Formula & Case & Method & Highest occupied level of the slab (before the step, relative to vacuum) [eV] & Lowest unoccupied level of the slab (before the step, relative to vacuum) [eV] & Highest occupied level of the slab (after the step, with any gaseous product gone, relative to vacuum) [eV] & Lowest unoccupied level of the slab (after the step, with any gaseous product gone, relative to vacuum) [eV] \\
\hline
α-cristobalite SiO2(101) at a hydroxyl coverage of 4.9 nm⁻² (one OH per silanol Si) & reaction O-GaEt2* + O → O-GaEt(CH2CH2)* + OH (hydrogen abstraction by a radical; following O-H* + GaEt3 → O-GaEt2* + C2H6; the grafted Ga is bonded to one O and one OH of the surface), 1.63 nm² cell & r2SCAN+rVV10 & -6.14 & -1.47 & -4.27 & -1.98 \\